Task: estimate the DD-RSH-CAM result for interstitial Ni (Ni_i) in ordered inverse spinel Zn2SnO4 (space group P4_122) (remark: this charge state isn't settled).
Answer: nearest-neighbour Ni–O distance, charge state +4 2.00 Å and nearest-neighbour Ni–O distance, charge state +2 2.05 Å

Task: estimate the PBEsol ΔSCF on r2SCAN+rVV10 geometries result for an N atom (bonded to 2 C and Hf, and to Hf of the surface; N-C 1.47 to 1.48 Å, N-Hf 2.52 Å, N-surface Hf 2.18 Å) of intact adsorbed HfCp(NMe2)3 on bare monoclinic HfO2(001) (coverage 0.95 per nm²) (remark: its lab check passed, but had no case like this; the surface is metastable, as it has a lower form; partly dissociated, with a bond stretched by over 18%; a bond of the surface opens).
Answer: N 1s binding energy (referenced to the vacuum level of the adsorbate-free surface, calibrated to one measured line) 403.73 eV

Task: estimate the transition-state theory on HSE06-D3(BJ)//r2SCAN+rVV10 result for the reaction O-H* + SnI4 → O-SnI3* + HI (first ligand exchange) on α-cristobalite SiO2(101) with 4.9 single silanols per nm² (1.63 nm² cell) (remark: r2SCAN+rVV10 missed its lab check on barriers).
Answer: log10 of the first-order rate constant in s⁻¹ for barrier crossing from the adsorbed state at 300 °C 1.1 and log10 of the first-order rate constant in s⁻¹ for barrier crossing from the adsorbed state at 400 °C 2.6

Q: What does RPBE on rescaled r2SCAN geometries give for an unsupported Ø 0.77 nm nanowire with [010] axial orientation, made of orthorhombic Cu3Al (space group Pmmn) (stoichiometry Al5Cu15, 20 atoms per cell along the wire, b longer than a)?
A: The DOS at E_F is 0.526 states/(eV atom).

Q: What does r2SCAN + harmonic transition-state theory give for interstitial Br (Br_i) diffusion in orthorhombic MoN (space group Pnma) (Br on the N site with that atom kicked out in the ground state, along the fastest diffusion direction, [010], at 1 bar Br2, assuming a dilute solution and no compound formation) (remark: not checked against measurements; the defect's cell may have distorted, which slightly raises its energy; the small cell strains the interstitial, raising its energy; the small cell strains the saddle, raising its energy; the barrier along one axis is at rougher settings; one hop wasn't confirmed by a DFT saddle, so a barrier may be higher; a lower path may have been missed)?
A: The common logarithm of the permeability coefficient in atoms per metre per second at 100 °C is -156.2, the common logarithm of the permeability coefficient in atoms per metre per second at 400 °C is -79.2 and the common logarithm of the permeability coefficient in atoms per metre per second at 800 °C is -43.4.

Q: What does RPBE//rev-vdW-DF2 give for Br transfer to the surface (TaBr5* → TaBr4* + Br*) on the Al-terminated Al3Ta(110) slab with a preadsorbed H layer of 17.2 atoms nm⁻² (slab area 1.4 × 10⁻¹⁴ cm² per cell) (remark: the saddle has no imaginary mode on a rigid slab; the surface itself rearranges; the layer rearranges into a higher form than its reference, and a lower one may exist; the search may have missed a lower arrangement of the layer; may include a further rebuilding of the surface; any barrier to entering the layer is left out; the saddle is mainly another motion than the bond's breaking)?
A: The E_TS − E(gas-phase reactant) is 0.26 eV.

Task: estimate the DFT (r2SCAN) result for a Ga atom (bonded to 5 O; to 4 O without the defect; 3.30 Å from the defect) at interstitial H (charge +1; as a hydroxyl; nearest metals Zn at 2.3 Å, Zn at 2.4 Å, Zn at 2.5 Å, Zn at 2.6 Å and In at 2.8 Å) in amorphous indium gallium zinc oxide with an atomic ratio of In:Ga:Zn = 1:3:6 (remark: not checked against measurements; a learned potential made the glass; includes a lasting rearrangement of the glass; without the cell's charged background, about 0.2 eV higher per unit of positive charge; with the core hole its sign may differ).
Answer: ΔE_B(Ga 1s, initial state) with respect to the pristine-film Ga average -0.39 eV and initial-state Ga 1s core-level binding energy shift relative to the same atom in the defect-free structure -0.47 eV

Q: What does harmonic transition-state theory on r2SCAN+rVV10//rev-vdW-DF2 give for the Langmuir–Hinshelwood step Ir(CH2CHCH2)(CO)3* + O* → Ir(CH2CCH2)(CO)3* + OH* on the (111) surface of Ir precovered with 7.4 O per nm² (slab area 1.61 × 10⁻¹⁴ cm² per cell) (remark: the same calculation in rev-vdW-DF2 missed its lab check on clean surfaces' barriers; a ligand is bound by another atom than usual; an adsorbed state may be short-lived; the barrier may be far too high, as the path may not begin at the reactant's lowest pose; may be too fast, as any rise to the separated fragments isn't counted)?
A: The base-10 logarithm of the per-site forward rate constant in s⁻¹ at 200 °C and unit coverages is -2.3, the base-10 logarithm of the per-site forward rate constant in s⁻¹ at 300 °C and unit coverages is 0.6 and the base-10 logarithm of the per-site forward rate constant in s⁻¹ at 400 °C and unit coverages is 2.6.

Q: What does r2SCAN+rVV10 give for Zn5 cluster adsorbed on clean GaN(10-10) (most stable structure that is 3D or stands on the surface)?
A: The minimum Zn–Zn distance within the cluster is 2.47 Å, the shortest interatomic distance to N in the surface is 1.98 Å, the net Bader charge of the cluster is 1.17 e, the Σm_Hirshfeld over the cluster atoms (spin only) is 0.0 Bohr magnetons and the energy to detach the cluster from the support with its shape held frozen (positive if bound) is 5.59 eV.

Task: estimate the DFT (LDA) result for (Nb_Mg)_1(Li_Mg)_3 in rock-salt MgO, 16-f.u. cell (lowest arrangement found, stress-free, space group Fmm2, pseudocubic axes a ≤ b ≤ c, single domain at 0 K and fixed strain) (remark: the same calculation in r2SCAN+rVV10 missed its lab check; r2SCAN+rVV10 misses the rise in permittivity seen in real (Be,Mg)O films).
Answer: lowest principal static k-value 12.8, second-largest eigenvalue of the total (electronic + ionic) dielectric tensor 12.8 and maximum static dielectric eigenvalue ε_max 13.7

Q: What does r2SCAN+rVV10 give for the reaction O-H* + (O)2Si(OEt)2* → (O)3Si(OEt)* + EtOH (later ligand exchange; following O-H* + Si(OEt)4 → O-Si(OEt)3* + EtOH and then O-H* + O-Si(OEt)3* → (O)2Si(OEt)2* + EtOH; the grafted Si is bonded to two O of the surface) on α-Al2O3(0001) bearing 15.3 bridging OH per nm² (hydroxylated) (simulation box cross-sectional area: 1.37 nm2)?
A: The vacuum-aligned highest occupied eigenvalue of the initial slab is -5.63 eV, the vacuum-aligned lowest empty level of the slab before the surface reaction is -0.50 eV, the E_HOMO (slab, vs. vacuum, after reaction, any gas product removed) is -5.94 eV and the lowest unoccupied orbital energy of the slab on the vacuum scale after the step, once any gaseous product has left is -0.65 eV.

Q: What does r2SCAN+rVV10 give for a shorted capacitor of polar (Pca21) Hf0.5Zr0.5O2 (001) between O-ended RuO2(100) electrodes (8 cation planes thick, ordered alloy, rutile RuO2 strained to fit the film, abrupt single-domain model, polarization counted from cubic fluorite, with 1/2 O removed for each outermost cation at its top interface, polarized away from the top interface) (remark: not checked against measurements)?
A: The mid-film out-of-plane polarization as a fraction of the bulk value is 95 %.

Q: What does a mean-field microkinetic model on rev-vdW-DF2 (worse than guessing on published processes) give for the thermal ALD cycle Co(CO)3(NO) → purge → Al(CH3)3 → purge for CoAl on the Al/Co-terminated (110) surface of CoAl (doses: 10 Pa for 2 s then 100 Pa for 10 s, with 5 s purges) (remark: this model missed its lab check; growth from the precursor alone may be false; the model has no sink for the precursor's carbon, so any that stays limits growth; saturation is unsure, as dense layers rebuild the surface; no growth of CoAl, with solid C favoured; that may be false, as this functional puts deposition too far uphill)?
A: The net areal density of Al atoms added per cycle at 400 °C is 0.00 atoms/nm² and the net areal density of Co atoms added per cycle at 400 °C is 0.00 atoms/nm².

Task: estimate the hybrid DFT (HSE06) result for an O interstitial (O_i) in HfZrO4 (space group Pc) (net magnetization 1 μB (q = -1), 0 μB (q = -2)) (remark: one charge is never the lowest (negative U); such barriers missed their lab check, and real ones can be far lower).
Answer: classical thermal barrier for electron capture from the 1D configuration-coordinate model, starting charge state -1 0.54 eV and activation barrier for capture of an electron at charge -1, Marcus model 0.74 eV

Q: What does ωB97M-V/SMD//B3LYP-D4 give for aqueous-phase Si–N bond breaking by HCl in silicon nitride modeled by the Si(NH2)3-N(SiH3)2 cluster (3 extra explicit H2O, [preassociated etchant] = 1 M, direct route, no adduct) (remark: this method missed its lab check; another of the molecules may react from a side branch more easily; ωB97M-V's Si-N barriers are far below those from measured etch rates)?
A: The overall free-energy barrier ΔG‡ (25 °C, largest climb from the reactants or any earlier minimum) is 82.4 kJ/mol and the log10 k (Eyring, per bond, k in s⁻¹, 25 °C, 1 M preassociated etchant) is -1.6.

Q: What does TASK on r2SCAN geometries give for BP (F-43m) at a substitutional Sn doping level of 6.7×10²⁰ cm⁻³ (B-site dopant fraction x = 1.56%) (periodically repeated neutral dopants, lattice constants fixed at the undoped r2SCAN values, no SOC) (remark: not checked against measurements)?
A: The doped-to-undoped band velocity ratio at the Fermi surface, corrected for supercell band folding is 1, the unfolded spectral weight at the Fermi level is 84 %, the proportion of the band's wavefunction weight on Sn sites at E = E_F is 4.2 % and the pre-doping band weight on the replaced atom at E_F is 0.6 %.